DFT results

monoclinic InZrF5 (P2_1/c, no. 14); DFT-r2SCAN; mean on site force constant (In): 28 N/m; mean on site force constant (Zr): 422 N/m; mean on site force constant (F): 114 N/m